First-principles data

At the DFT-HSE06 level, C20H24CdCl2N4O10 (P-1) shows a calculated E_gap of 2.74 eV.
According to DFT-HSE06, Cr2O15P5 (P2/c) has a calculated E_gap of 0.62 eV.
At the DFT-HSE06 level, Bi2SnZn (I-42d) shows a calculated E_gap of 0.00 eV.
At the DFT-HSE06 level, chalcopyrite BeN2Sn shows a calculated E_gap of 2.45 eV.
According to DFT-r2SCAN, ZrCu4Zn4 (I4/mmm) has a calculated E_gap of 0.00 eV.
At the DFT-HSE06 level, lithium zinc germanate (Li2ZnGeO4) (Pmn2_1) shows a calculated E_gap of 5.04 eV.
According to DFT-HSE06, B14CrMg (Imma) has a calculated E_gap of 0.06 eV.
Experiment gives Mg2SiO4 (forsterite, Pnma) a band gap of 7.8 eV. At the DFT-r2SCAN level, magnesium orthosilicate (Mg2SiO4) (Fddd) shows a calculated E_gap of 4.97 eV.
According to DFT-HSE06, Ba2NiPd3Sb4 (P-4m2) has a calculated E_gap of 0.00 eV.
At the DFT-HSE06 level, Nd2Mo4O15 (P-1) (remark: 4f levels left out) shows a calculated E_gap of 3.87 eV.
At the DFT-HSE06 level, CdNa2S6Si2 (Cc) shows a calculated E_gap of 4.10 eV.
At the DFT-HSE06 level, AuSe3SnY (Pnma) shows a calculated E_gap of 0.51 eV.